DFT results

DFT (PBEsol) gives substitutional Pd on the Rh site in trigonal CoRhRu (P3m1) (sublattice concentration 1/9) a DOS within ~0.4 eV of E$_{F}$ of 1.282 states/eV per atom, a spin polarisation in the vicinity of the Fermi level of -8.49 % and a largest on-site spin moment of 1.484 Bohr magnetons. r2SCAN meta-GGA gives substitutional Ir on the Co site in tetragonal Ga$_{3}$NiCo$_{2}$ (P4/mmm) (sublattice concentration 1/8) a length of lattice vector a of 2.804 Å, a lattice parameter c of 9.073 Å, an average distance from the dopant site to its 14 nearest neighbors of 2.686 Å and a change in cell volume per atom of 1.929 %. DFT (PBEsol) gives a neutral vacant Si site (site 3 of 4) in triclinic Sn$_{3}$Si$_{4}$C$_{3}$ (P1) (30-atom supercell, elemental reference states) (remark: doubtful: a label or description may not fit the structure that was computed) a ΔE$_{f}$ of 0.04 eV. vdW-DF-C09 predicts that a neutral S vacancy (site 3 of 4) in SrAs2S4 (P1) (35-atom cell) has a theoretical width of the largest electronic gap close to E$_{F}$ of 1.367 eV and a theoretical gap between the highest occupied and lowest unoccupied levels of 1.367 eV. r2SCAN meta-GGA gives Ga substituting for Al in Pt2CuAl (I4/mmm) (1 in 8) a substitutional energy of 0.94 eV. EAM (force field) predicts that Cu2Pd8Pt (C2/m) has a Voigt–Reuss–Hill shear modulus of 53.37 GPa, a VRH-averaged elastic modulus E of 145.7 GPa, a highest zone-center phonon frequency of the computed cell of 212.2 1/cm, a ν (Hill average) of 0.365, a longitudinal sound speed in the polycrystalline material of 4.496 km/s and a v$_{t}$ (polycrystal) of 2.073 km/s. PBEsol+DMFT predicts that trigonal Cr$_{2}$Ti$_{4}$C$_{3}$N$_{3}$ (P3m1) has a largest lasting magnetic moment of any d shell in the paramagnetic regime of 2.427 Bohr magnetons and a max. d-shell μ$_{inst}$ of 2.784 Bohr magnetons. r2SCAN+SOC predicts that an ultrathin sheet of tetragonal Ta$_{2}$S (P4/nmm) (thickness of 2 layers) has a theoretical electronic band gap of 0.00 eV. HSE06 hybrid DFT predicts that Ag substituting for V in CaV2O5 (P21/m) (1 in 8) has a substitutional energy of 8.90 eV. optPBE-vdW predicts that a hexagonal AlCu$_{2}$Ti(10$\bar{1}$0) slab (P6$_{3}$/mmc) (7.1 Å thick film) has a workfunction of 4.18 eV. r2SCAN+D3(BJ) gives substitutional Sb on the As site (site 2 of 3) in tetragonal Al$_{2}$Ga$_{5}$PAs$_{6}$ (I$\bar{4}$m2) (sublattice concentration 1/12) a substitutional energy of 0.73 eV. HSE06 hybrid DFT predicts that a tetragonal NbTiCN(110) slab (I4$_{1}$md) (4.6 Å thick film) has a workfunction of 3.65 eV. r2SCAN meta-GGA predicts that an orthorhombic Rh$_{3}$Ir(110) slab (Pmmm) (4.4 Å thick film) has a theoretical electronic band gap of 0.00 eV. HISS predicts that a monoclinic SnNaF$_{2}$Cl(001) slab (P2$_{1}$/m) (7.7 Å thick film) has a theoretical electronic band gap of 4.96 eV. LDA+U predicts that substitutional Sc on the Np site in a sheet of NpSeO$_{5}$ (sublattice concentration 1/4) has a net magnetic moment of the simulation cell (spin only) of 0.000 Bohr magnetons and a largest on-site spin moment of 0.000 Bohr magnetons. PET-OMat-S (machine-learned potential) gives monoclinic Hf$_{3}$Ba$_{3}$As$_{5}$P (Cm) a formation energy of -1.05 eV atom⁻¹.